Crystal; Symmetry; System; Functional; Remark; Result
triclinic Al2SSeTe; P1; P1 order with 52% unlike pairs; PBEsol; doubtful: it relaxed to a cell whose proportions differ from the given one's by over 8%; "50th-percentile optical transition energy 5.019 eV; ΔE relative to the Cm configuration -11.56 meV/atom"
SnCdSSe; P2/m; -2.4% biaxial strain in the (001) plane; mBJ; -; 50th-percentile optical transition energy 3.616 eV
2H-WTe2; P63/mmc; at 1 GPa; HSE06; -; 50th-percentile optical transition energy 4.130 eV
orthorhombic ZrSeTe; I212121; +1% uniaxial strain along [010]; mBJ; -; 50th-percentile optical transition energy 3.816 eV
orthorhombic In2AlBAs4; Amm2; on the lattice of In2AlBP4; r2SCAN; -; 50th-percentile optical transition energy 4.411 eV
tetragonal Na2HF; P4/mmm; -; LDA; -; 50th-percentile optical transition energy 6.944 eV
rhombohedral RaPtCl6; R-3m; -; LAK; -; 50th-percentile optical transition energy 7.629 eV
Mg4ZnHgAs4; P3m1; -4.5% uniaxial strain along [0001], other dimensions held; r2SCAN; -; "50th-percentile optical transition energy 3.710 eV; elastic strain energy 15.63 meV/atom; uniaxial stress (tension positive) -5.482 GPa"
trigonal SrPbZn2O2S2; P3m1; +2.4% uniaxial strain along [11-20]; r2SCAN+rVV10; -; "50th-percentile optical transition energy 6.196 eV; elastic strain energy 2.785 meV/atom; uniaxial stress (tension positive) 1.926 GPa"
AgAuBr4; C2/m; -; SOGGA11; -; 50th-percentile optical transition energy 0.834 eV
tetragonal K2MgCl2I2; I4/mmm; at 1 GPa; r2SCAN; -; 50th-percentile optical transition energy 8.719 eV
SrAl2P2; P63/mmc; -; TM; -; 50th-percentile optical transition energy 3.883 eV